Simulation summary

MnFe₂Ge (#139) was studied in PET-OMat-S (machine-learned potential), where its bulk modulus equals 237 GPa.
Within vdW-DF2, a neutral In-on-Al antisite in InAlSe3 (Cmc21) (30-atom cell, from the pure elements) (remark: doubtful: it includes the strain energy of another functional's geometry) is found to have a defect formation energy of 1.86 eV.